Computed values

According to r²SCAN, OsBeGe (P3112) has a magnetization M of 0.00 μB/atom.
At the r²SCAN level, K3BiTe3 (P213, no. 198) shows a magnetization M of 0.00 μB/atom.
According to r2SCAN+rVV10, K2NaTe2I (P63/mmc, no. 194) has a magnetization M of 0.00 μB/atom.
According to HSEsol, CaAlO(BO3) (Ccc2) has a magnetization M of 0.00 μB/atom.